{"formula": "ordered ScTe0.5Se1.5", "sg": "P1, triclinic", "xc": "DFT-PBEsol", "lowest Γ-point phonon frequency excluding acoustic modes (imaginary reported as negative) [1/cm]": 48.78}
{"formula": "ZrIrRhIn", "sg": "I-4m2, tetragonal", "xc": "DFT (r2SCAN)", "density of states within about 0.2 eV of the Fermi energy [states/eV per atom]": 0.253, "average band velocity magnitude at EF [10⁵ m/s]": 7.481, "Drude ħω_p (rms average over x, y and z) [eV]": 4.798, "in-plane Drude plasma frequency [eV]": 1.775, "unscreened plasma frequency along c [eV]": 7.923, "(ρλ)_avg over directions [10⁻¹⁶ Ω m²]": 16.94}